First-principles data

Mg₃CdTe₄ in P-43m, No. 215, Ir atom occupying a Mg lattice site, ordered alloy | DD-RSH-CAM (remark: spin-orbit coupling matters here, and is left out; less sure for a partly filled d or f shell) | (2+/+) level relative to the valence band maximum 0.31 eV | (2+/+) level's depth below the conduction band minimum 3.05 eV | (+/0) level relative to the valence band maximum 0.76 eV | (+/0) level's depth below the conduction band minimum 2.60 eV | (0/-) level relative to the valence band maximum 2.35 eV | (0/-) level's depth below the conduction band minimum 1.00 eV
Al₇BN₈ in Cm, No. 8, Cd atom occupying a B lattice site, ordered alloy | DD-RSH-CAM (remark: a charge may not be stable; the carriers may be the host's own; this method missed its lab check) | (-/3-) level relative to the valence band maximum 5.65 eV | (-/3-) level's depth below the conduction band minimum 0.25 eV
ZnO, defect pair of an O-site vacancy and an In atom occupying a Zn lattice site, minimum-energy configuration at every charge state | DD-r2SCAN (remark: the pair may not be bound; its two charges lie on unlike sites or axes; not checked against measurements) | (3+/+) level relative to the valence band maximum 1.09 eV | rate of change with pressure of E_T − E_V for the (+3/+1) level -69 meV/GPa | ∂(E_CBM − ε(+3/+1))/∂P 85 meV/GPa
fluorite CaF₂, Cr interstitial | hybrid DFT (HSE06) (remark: a lower state may be missing; less sure for a partly filled d or f shell; the host's gap may be too narrow; this method missed its lab check) | (-/3-) level relative to the valence band maximum 8.95 eV | (-/3-) level's depth below the conduction band minimum 0.49 eV
cubic ZnS, Au atom occupying a Zn lattice site, overall spin moment 1 μB when the defect charge is 0, 0 μB when it is -1 | DD-r2SCAN | (0/-) level relative to the valence band maximum 1.23 eV | (0/-) level's depth below the conduction band minimum 2.71 eV; vs expt.: ZnS (phase not stated): defect level above the valence band 1200 meV (for Au, acceptor)
4H-SiC in P6₃mc, No. 186, defect pair of the F interstitial and a Be atom occupying a Si lattice site, minimum-energy configuration at every charge state | DFT (r2SCAN) (remark: not checked against measurements) | (0/-) level relative to the valence band maximum 0.77 eV | rate of change with pressure of E_T − E_V for the (0/-1) level -5 meV/GPa | ∂(E_CBM − ε(0/-1))/∂P 7 meV/GPa
α-quartz SiO₂, defect pair of a Sn atom occupying a Si lattice site and a N atom occupying an O lattice site, minimum-energy configuration at every charge state | DFT (r2SCAN) (remark: its two charges lie on unlike sites or axes; not checked against measurements) | (0/-) level relative to the valence band maximum 2.77 eV | rate of change with pressure of E_T − E_V for the (0/-1) level 15 meV/GPa | ∂(E_CBM − ε(0/-1))/∂P 78 meV/GPa
Zn₄SeS₃ in P-43m, No. 215, Mn atom occupying a Zn lattice site, ordered alloy | r2SCAN with HSE06 band edges (remark: not converged with the cell's size; less sure for a partly filled d or f shell; the host's gap may be too narrow; this method missed its lab check) | (+/0) level relative to the valence band maximum 0.12 eV | (+/0) level's depth below the conduction band minimum 2.91 eV
zinc-blende SiGe in F-43m, B on Si's site next to a vacancy of Si, an ordered alloy, net spin 0 μB at charge +1 and 1 μB at charge 0 | HISS (remark: the same atoms are lower as another defect; this method missed its lab check) | (+/0) level relative to the valence band maximum 0.29 eV | (+/0) level's depth below the conduction band minimum 1.06 eV
zinc-blende CdTe in F-43m, Ta on Cd's site, net spin 0 μB at charge +3 and 1 μB at charge +2 | DFT (r2SCAN) (remark: this method missed its lab check) | (3+/2+) level relative to the valence band maximum 0.07 eV | (3+/2+) level's depth below the conduction band minimum 1.10 eV
InGaZnO₄ in P2/m, No. 10, defect pair of a Zn-site vacancy and an Al atom occupying a Ga lattice site, ordered-cation model, N↑ − N↓ equivalent to 1 μB at q = -1 and 0 μB at q = -2 | DD-r2SCAN (remark: one charge is never the lowest (negative U)) | (-/2-) level relative to the valence band maximum 1.81 eV | (-/2-) level's depth below the conduction band minimum 2.27 eV
monoclinic HfO₂, defect pair of a N atom occupying an O lattice site and a Ca atom occupying a Hf lattice site, minimum-energy configuration at every charge state | DD-r2SCAN (remark: not checked against measurements) | (+/0) level relative to the valence band maximum 2.49 eV | rate of change with pressure of E_T − E_V for the (+1/0) level -23 meV/GPa | ∂(E_CBM − ε(+1/0))/∂P 31 meV/GPa